{"formula": "Rh2MoWO10 (rhodium molybdenum tungsten oxide)", "sg": "Pmm2", "xc": "DFT-LDA", "D(E) averaged from about 0.4 eV below to about 0.4 eV above E_F [states/eV per atom]": 0.368, "largest atomic spin magnetic moment [μ_B]": 0.000}
{"formula": "Ta4CoIr3Ge4 (tantalum cobalt iridium germanide)", "sg": "Pm", "xc": "DFT (r2SCAN)", "D(E) averaged from about 0.4 eV below to about 0.4 eV above E_F [states/eV per atom]": 0.352, "mixing enthalpy with respect to Pnma TaCoGe and Pnma TaIrGe [meV/atom]": 3.630}
{"formula": "tungsten triselenide (WSe3)", "sg": "P21/m", "xc": "r²SCAN+rVV10", "D(E) averaged from about 0.4 eV below to about 0.4 eV above E_F [states/eV per atom]": 0.352}
{"formula": "Nb1 Se1 Si1", "sg": "P4/nmm", "case": "neutral selenium vacancy, 48-atom cell", "xc": "r²SCAN+SOC", "D(E) averaged from about 0.4 eV below to about 0.4 eV above E_F [states/eV per atom]": 0.407}
{"formula": "Fe6CoPt2Ni", "sg": "P4mm", "case": "Cu substituting for Fe (next to 4 Fe and 8 Pt), 8.33% Cu", "xc": "OFR2", "D(E) averaged from about 0.4 eV below to about 0.4 eV above E_F [states/eV per atom]": 0.730, "spin polarisation near the Fermi level [%]": -44.79, "total spin moment per cell [μ_B]": 36.7, "largest atomic spin magnetic moment [μ_B]": 3.167}
{"formula": "Pt9AuCu2", "sg": "P4/mmm", "xc": "hybrid DFT (HSE06)", "D(E) averaged from about 0.4 eV below to about 0.4 eV above E_F [states/eV per atom]": 0.602}
{"formula": "NiAg2Cu3Ir intermetallic", "sg": "Cm", "xc": "DFT (PBEsol)", "D(E) averaged from about 0.4 eV below to about 0.4 eV above E_F [states/eV per atom]": 0.924, "mixing enthalpy with respect to Cm NiAg2Cu4 and Cm NiAg2Ir4 [meV/atom]": 64.77}
{"formula": "TaTiWMo5 intermetallic", "sg": "P42/mmc", "xc": "HISS", "D(E) averaged from about 0.4 eV below to about 0.4 eV above E_F [states/eV per atom]": 0.532}
{"formula": "ordered In0.75Al0.25As", "sg": "R-3m", "case": "lead-for-indium substitution (site 2 of 2), 1 in 12", "xc": "DFT (PBEsol)", "D(E) averaged from about 0.4 eV below to about 0.4 eV above E_F [states/eV per atom]": 0.471}
{"formula": "tetragonal spinel ZnV2O4", "case": "bismuth-for-vanadium substitution, 1 in 8", "xc": "DFT-LDA", "D(E) averaged from about 0.4 eV below to about 0.4 eV above E_F [states/eV per atom]": 0.570, "total spin moment per cell [μ_B]": 0.099, "largest atomic spin magnetic moment [μ_B]": 1.653}
{"formula": "SrZn3Sb3 (strontium zinc antimonide)", "sg": "R-3", "case": "lead-for-antimony substitution, 1 in 12", "xc": "DFT (r2SCAN)", "D(E) averaged from about 0.4 eV below to about 0.4 eV above E_F [states/eV per atom]": 0.342}
{"formula": "orthorhombic SrCuO2", "case": "tungsten-for-copper substitution, 12.5% W", "xc": "DFT (r2SCAN)", "D(E) averaged from about 0.4 eV below to about 0.4 eV above E_F [states/eV per atom]": 0.192}
{"formula": "TaMoCuAl8 intermetallic", "sg": "Cm", "case": "neutral aluminum vacancy (next to 8 Al, 2 Mo and 2 Ta), 33-atom cell", "xc": "optB88-vdW", "remark": "doubtful: the average over energy may be far from the value at the Fermi level itself, and can even change the other way", "D(E) averaged from about 0.4 eV below to about 0.4 eV above E_F [states/eV per atom]": 0.324}
{"formula": "YSc4", "sg": "C2/m", "case": "neutral Y-on-Sc antisite, 30-atom cell", "xc": "DFT (PBEsol)", "D(E) averaged from about 0.4 eV below to about 0.4 eV above E_F [states/eV per atom]": 1.707}
{"formula": "NiIn6 intermetallic", "sg": "P4/mmm", "case": "aluminum-for-indium substitution (site 3 of 3), 1 in 24", "xc": "DFT (r2SCAN)", "D(E) averaged from about 0.4 eV below to about 0.4 eV above E_F [states/eV per atom]": 0.476}
{"formula": "MgAg12Sn3 intermetallic", "sg": "P4/mmm", "case": "neutral antisite magnesium on the silver sublattice (site 2 of 5), 32-atom cell", "xc": "BLYP", "D(E) averaged from about 0.4 eV below to about 0.4 eV above E_F [states/eV per atom]": 0.302}